We ran r2SCAN+rVV10 on the reaction Ru(dmbd)(CO)3 → Ru(dmbd)(CO)2* + CO* (Ru(dmbd)(CO)3 = tricarbonyl(2,3-dimethylbutadiene)ruthenium) at a full inhibitor layer of 3-hexyne (bound by hexyne → C6H9* + ½ H2; 3.2 per nm²) on bare Ru(0001) (1.57 nm² cell) and found that its Bader net atomic charge of the reacting C at the saddle point is 1.07 e.